Computed values

PBEsol run on Cd3Zn3SeSTe4 (P1), (2,2) superlattice finished: calculated band gap = 0.3 eV